Simulation summary

formula, symmetry, functional, magnetic transition temperature from mean-field theory (MFT) [K], asymptotic Curie temperature [K], energy span of the magnon dispersion [meV]
Au5 Hf1 Sc4, P4/mmm, DFT (r2SCAN), 261, 261, 336